Computed values

DFT-LDA predicts that Fe5Ga [C2/m] (no spin) has a DOS within ~0.2 eV of EF of 1.437 states/eV per atom and a total energy with respect to the ferromagnetically initialised solution of 6.46 meV per Fe atom.
vdW-DF2 gives Pb3Zn2SeTe4 [R3m] a DOS within ~0.2 eV of EF of 0.107 states/eV per atom.
HISS gives Fe2WCSn [P4/mmm] (+1% biaxial strain in the (001) plane) a DOS within ~0.2 eV of EF of 0.207 states/eV per atom, a spin polarisation near the Fermi level of -67.43 % and a largest single-site spin moment (m_max) of 2.583 Bohr magnetons.
r2SCAN meta-GGA gives RuIrNi3Al5 [P4mm] a DOS within ~0.2 eV of EF of 0.427 states/eV per atom.
HSE12 gives Lu3ScGe4 [Cm] (+1% biaxial strain in the (010) plane) (remark: doubtful: the average over energy may be far from the value at the Fermi level itself, and can even change the other way) a DOS within ~0.2 eV of EF of 0.338 states/eV per atom.
r2SCAN+rVV10 gives PtAgBr6 [C2/m] a DOS within ~0.2 eV of EF of 0.396 states/eV per atom.
DFT (PBEsol) gives Mg5PdIn2 [I4/mmm] (+1% biaxial strain in the (001) plane, other dimensions held) (remark: doubtful) a DOS within ~0.2 eV of EF of 0.336 states/eV per atom.
DFT (PBEsol) gives NbW3Mo [Fmm2] (+2% uniaxial strain along [010]) a DOS within ~0.2 eV of EF of 0.456 states/eV per atom and an axial stress under uniaxial loading (tensile positive) of 6.219 GPa.
optB86b-vdW gives Ag2MnI6 [Fm-3m] a DOS within ~0.2 eV of EF of 0.405 states/eV per atom, a spin polarisation near the Fermi level of 17.38 % and a largest single-site spin moment (m_max) of 3.186 Bohr magnetons.
r2SCAN+rVV10 gives MnBr2Cl [Ama2] a DOS within ~0.2 eV of EF of 0.633 states/eV per atom, a spin polarisation near the Fermi level of 100 % and a largest single-site spin moment (m_max) of 3.888 Bohr magnetons.
DFT (PBEsol) predicts that PbZn4S5 [I4/mmm] has a DOS within ~0.2 eV of EF of 0.123 states/eV per atom.
DFT (PBEsol) gives A15 V3Pt [Pm-3n] (-3% uniaxial strain along [111]) a DOS within ~0.2 eV of EF of 1.400 states/eV per atom, an energy relative to the unstrained structure of 9.152 meV per atom and an axial stress under uniaxial loading (tensile positive) of -7.254 GPa.
HSE06 hybrid DFT gives Cu2Ag7 [P-31m] (at 3 GPa) a DOS within ~0.2 eV of EF of 0.205 states/eV per atom.
PBEsol+U predicts that TaV2MoO6 [R3] (-1.6% biaxial strain in the (0001) plane) has a DOS within ~0.2 eV of EF of 0.205 states/eV per atom, a spin polarisation near the Fermi level of -98.86 % and a largest single-site spin moment (m_max) of 1.832 Bohr magnetons.
HSE12s gives ZrV5 [Cmmm] (remark: doubtful: it relaxed to a cell whose proportions differ from the given one's by over 8%) a DOS within ~0.2 eV of EF of 1.165 states/eV per atom.
HSEsol gives Ti3VCrN5 [R3m] a DOS within ~0.2 eV of EF of 0.214 states/eV per atom, a spin polarisation near the Fermi level of -35.04 % and a largest single-site spin moment (m_max) of 2.474 Bohr magnetons.
WC predicts that Ba2CaReO6 [I4/m] has a DOS within ~0.2 eV of EF of 0.442 states/eV per atom.
DFT-LDA predicts that α-Sr2VO4 [I4/mmm] (-1.5% biaxial strain in the (100) plane, other dimensions held) has a DOS within ~0.2 eV of EF of 0.321 states/eV per atom, a spin polarisation near the Fermi level of 78.51 % and a largest single-site spin moment (m_max) of 0.651 Bohr magnetons.
PBEsol+SOC predicts that Fe2NiB3 [R32] has a DOS within ~0.2 eV of EF of 0.691 states/eV per atom.
vdW-DF3-opt2 predicts that ordered AgSn0.5Ge0.5Te2 [Fmm2] has a DOS within ~0.2 eV of EF of 0.125 states/eV per atom.
vdW-DF predicts that Ca3Li4In2 [C2/m] has a DOS within ~0.2 eV of EF of 0.516 states/eV per atom.
DFT-LDA predicts that D03 Fe3Al (-3.6% uniaxial strain along [111]) has a DOS within ~0.2 eV of EF of 1.206 states/eV per atom, a mean Fermi speed of 1.516 10⁵ m/s, a spin polarisation near the Fermi level of 53.20 % and a largest single-site spin moment (m_max) of 2.097 Bohr magnetons. Experimentally, unstrained Fe3Al (D03, Fm-3m) has an ordered moment of 1.46 μB (for Fe, 298 K, A site, neutron diffraction).
DFT (PBEsol) gives TaNb3Mo3Al [R3] (+0.75% biaxial strain in the (11-20) plane) a DOS within ~0.2 eV of EF of 0.606 states/eV per atom, an energy relative to the unstrained structure of 1.725 meV per atom and an avg. in-plane stress (+ = tension) of 2.513 GPa.
rSCAN gives HfWCSi [R3m] (remark: doubtful: the average over energy may be far from the value at the Fermi level itself, and can even change the other way) a DOS within ~0.2 eV of EF of 0.254 states/eV per atom.